Calculated properties

Task: estimate the r2SCAN result for B3ClO9Sr5 (C2221).
Answer: energy above hull 0.0 meV/atom, cohesive energy 6.11 eV/atom and density 4.09 g/cm³

Task: estimate the r2SCAN result for Al9La2Pt3 (C2/c).
Answer: net spin moment (with spin-orbit coupling) 0.64 μB per formula unit

Q: What does r2SCAN give for Sr2ZnGe2 (C2/m)?
A: The colour CIELAB (L*) is 75, the colour CIELAB (a*) is 0.00, the colour CIELAB (b*) is -7 and the colour CIELAB (C*) is 7.

Task: estimate the r2SCAN result for BrClEu2O2Zn (I4mm).
Answer: electron effective mass 0.43 electron masses

Task: estimate the r2SCAN result for CuMgPdZn (F-43m).
Answer: states at the Fermi level 0.31 per eV per atom

Q: What does r2SCAN give for BaMo4Nd2O16 (C2/c)?
A: The nearest neighbours (Mo–O) is 1.71 Å, the nearest neighbours (Nd–O) is 2.39 Å and the nearest neighbours (Ba–O) is 2.71 Å.

Task: estimate the r2SCAN+rVV10 result for Ce4PbS8 (C2/m).
Answer: electrons per atom (filled shells, S 3p) 4.5 and band centre from the Fermi level (filled shells, S 3p) -2.42 eV

Q: What does r2SCAN give for CoGa4Pd2Y (R-3m)?
A: The bulk modulus is 113 GPa.

Task: estimate the r2SCAN result for Ag2RhY3 (P-3m1).
Answer: plasma frequency 5.02 eV, rms Fermi velocity 5.61 ×10⁵ m/s, resistivity times mean free path 11.5 ×10⁻¹⁶ Ω m², lowest plasma frequency 4.91 eV, highest plasma frequency 5.08 eV and resistivity times mean free path along best axis 11.2 ×10⁻¹⁶ Ω m²

Task: estimate the HSE06 result for Fe3Al2 (Fdd2).
Answer: computed band gap 0.00 eV

Q: What does HSE06 give for PdS6Ti2 (P-1)?
A: The computed band gap is 1.11 eV.

Q: What does r2SCAN give for ordered FeGa0.5Al0.5 (Pmmm)?
A: The electrons per atom (filled shells, Al 3p) is 2.4 and the band centre from the Fermi level (filled shells, Al 3p) is -4.18 eV.

Task: estimate the r2SCAN+rVV10 result for CeSe3TlZn (Cmcm).
Answer: formation energy -1.29 eV per atom

Task: estimate the r2SCAN+U result for LaCu3Co4O12 (Im-3).
Answer: bulk over shear modulus 1.80, longitudinal sound speed 7.79 km/s, transverse sound speed 4.40 km/s, mean sound speed 4.89 km/s, Debye temperature 696 K and minimum lattice thermal conductivity 2.1 W/(m K)

Q: What does r2SCAN give for Au2InSb (R-3m)?
A: The formation energy is -0.10 eV per atom.

Task: estimate the r2SCAN+U result for O24Sc7V9 (P1).
Answer: other spins edge below the valence band top 2.36 eV and other spins edge above the conduction band bottom 0.93 eV